First-principles data

## Na2AgPbCl6 [R3], neutral Cl vacancy (site 2 of 2), 30-atom cell
PBEsol results
DOS within ~0.4 eV of E_F: 0.258 states/eV per atom

## AgCuIn4 [Fmmm, no. 69], zinc replacing copper, 1 of 4 replaced
r²SCAN results
remark: doubtful: the average over energy may be far from the value at the Fermi level itself, and can even change the other way
DOS within ~0.4 eV of E_F: 0.328 states/eV per atom

## mcbirneyite (copper(II) orthovanadate), ruthenium replacing vanadium, 1 of 4 replaced
PBEsol results
remark: doubtful: the moment doesn't fit the electron count, so bands are partly filled on this k-mesh
DOS within ~0.4 eV of E_F: 0.403 states/eV per atom
spin polarization near E_F: -4.66 %
M_tot per cell: 0.877 Bohr magnetons
maximum atom-resolved spin moment: 0.494 Bohr magnetons

## VW5Mo6 [Immm, no. 71], neutral vanadium-on-molybdenum antisite (next to 1 V and 7 W), 24 atoms per supercell
MS0 results
DOS within ~0.4 eV of E_F: 0.478 states/eV per atom

## L10 CoPt [P4/mmm, no. 123], lead replacing cobalt, 1 of 16 replaced
r²SCAN results
DOS within ~0.4 eV of E_F: 0.785 states/eV per atom
spin polarization near E_F: -63.56 %
maximum atom-resolved spin moment: 2.193 Bohr magnetons

## Hf5Si3 [P63/mcm, no. 193], zirconium replacing hafnium (15-fold site), 10% Zr doping
BEEF-vdW results
DOS within ~0.4 eV of E_F: 0.513 states/eV per atom

## HfSnS2Te2 [P-3m1, no. 164], neutral vacancy on the sulfur sublattice, 24 atoms per supercell
vdW-DF2 results
DOS within ~0.4 eV of E_F: 0.259 states/eV per atom

## PdNiGe [P31m], Ga substituting for Ge (next to 6 Ni and 3 Pd), 1 in 9
HISS results
DOS within ~0.4 eV of E_F: 0.221 states/eV per atom

## MoN (molybdenum mononitride) [P3m1, no. 156], antimony replacing molybdenum, 1 of 18 replaced
PBEsol results
DOS within ~0.4 eV of E_F: 0.528 states/eV per atom

## ZrPt3Se5Te3 [P3m1, no. 156], iodine replacing selenium (site 5 of 5), 1 of 15 replaced
HSE06 results
DOS within ~0.4 eV of E_F: 0.283 states/eV per atom

## Mg3IrCu2 [P-3m1, no. 164], neutral vacancy on the magnesium sublattice (next to 7 Cu, 1 Ir and 6 Mg), 48 atoms per supercell
r²SCAN results
DOS within ~0.4 eV of E_F: 0.305 states/eV per atom

## AlB3PAs3 [Pm, no. 6], neutral vacancy on the arsenic sublattice (site 2 of 3), 32 atoms per supercell
LDA results
DOS within ~0.4 eV of E_F: 0.121 states/eV per atom

## Hf3WO8 [P2, no. 3], neutral vacancy on the oxygen sublattice (site 1 of 4), 24 atoms per supercell
HSE06 results
DOS within ~0.4 eV of E_F: 0.124 states/eV per atom

## Ta2W3S10 [P1], O substituting for S (site 10 of 10), 1 in 20
HSE06+D3(BJ) results
DOS within ~0.4 eV of E_F: 0.182 states/eV per atom

## NbRh3 [Pm-3m, no. 221], silicon replacing rhodium, 16.7% Si doping
vdW-DF-cx results
DOS within ~0.4 eV of E_F: 0.826 states/eV per atom

## Mg4CuO5 [I4/mmm, no. 139], bismuth replacing copper, 1 of 5 replaced
r²SCAN results
DOS within ~0.4 eV of E_F: 0.093 states/eV per atom
spin polarization near E_F: -69.40 %
M_tot per cell: 3 Bohr magnetons
maximum atom-resolved spin moment: 0.511 Bohr magnetons

## Mg2Ni3B [R-3m], Al substituting for Ni, 1 in 12
HSE06 results
DOS within ~0.4 eV of E_F: 0.261 states/eV per atom

## NbVAl2 [P4/mmm, no. 123], neutral vacancy on the aluminum sublattice, 32 atoms per supercell
HSE06 results
DOS within ~0.4 eV of E_F: 0.490 states/eV per atom

## W2RuB2 [P4/mbm], neutral Ru-on-W antisite, 30-atom cell
PBEsol results
DOS within ~0.4 eV of E_F: 0.525 states/eV per atom

## MoRu4Ni3 [Pmm2, no. 25]
LDA results
DOS within ~0.4 eV of E_F: 1.175 states/eV per atom

## Hf3Ti3GeSi2 [P31m], Zr substituting for Hf, 1 in 9
r²SCAN results
DOS within ~0.4 eV of E_F: 0.595 states/eV per atom

## MnZnGa2 [P4/mmm, no. 123], mercury replacing zinc, 1 of 8 replaced
r²SCAN results
DOS within ~0.4 eV of E_F: 0.248 states/eV per atom
M_tot per cell: 0.000 Bohr magnetons
maximum atom-resolved spin moment: 3.765 Bohr magnetons

## PdPtNi4B2 [Amm2, no. 38]
AM05 results
DOS within ~0.4 eV of E_F: 0.747 states/eV per atom

## Mg3Y3PdCuAl [P3, no. 143], neutral yttrium self-interstitial, 27 atoms per supercell
HSE06 results
DOS within ~0.4 eV of E_F: 0.500 states/eV per atom